Task: estimate the r²SCAN result for the Ir-Zn-Ga compound Ir6ZnGa5 [Cmmm].
Answer: average Ir Bader charge -0.86 e, average Zn Bader charge 0.67 e and average Ga Bader charge 0.90 e

Q: What does r2SCAN+rVV10 give for Y2CuInSe4 (yttrium copper indium selenide) [Cmcm]?
A: The electric field gradient (EFG) Vzz at indium nuclei is 3.28 ×10²¹ V/m², the asymmetry parameter η of the In EFG tensor is 0.30, the abs(CQ) for In is 61.2 MHz and the maximum indium nuclear quadrupole resonance (NQR) frequency is 10.1 MHz.

Task: estimate the r2SCAN+U result for Li4FePdO6 (lithium iron palladium oxide) [C2].
Answer: ΔHf -1.67 eV atom⁻¹

Task: estimate the r²SCAN result for cubic double perovskite Sr2InSbO6.
Answer: maximum oxygen nuclear quadrupole resonance (NQR) frequency 1.73 MHz

Q: What does r²SCAN give for Mg2PdIn8 [P4/mmm]?
A: The Pd 4d PDOS at EF (states/eV/Pd atom) is 0.18, the In 5s PDOS at EF (states/eV/In atom) is 0.12 and the In 5p PDOS at EF (states/eV/In atom) is 0.31.

Task: estimate the r²SCAN result for the V-Al compound V4Al41 [F-43m].
Answer: plasma energy 2.21 eV, √⟨v_F²⟩ 2.73 ×10⁵ m/s and λ × ρ0 32.1 ×10⁻¹⁶ Ω m²

Task: estimate the r²SCAN result for the La-Mg-In compound La2Mg3In4 [Cmce].
Answer: average La Bader charge 1.26 e, average Mg Bader charge 1.32 e and average In Bader charge -1.62 e

Task: estimate the r²SCAN result for Ba1 Br1 F5 Sn2 [P4/nmm].
Answer: mean Bader atomic volume of barium 22.3 Å^3, mean Bader atomic volume of tin 20.4 Å^3, mean Bader atomic volume of bromine 34.9 Å^3 and mean Bader atomic volume of fluorine 13.3 Å^3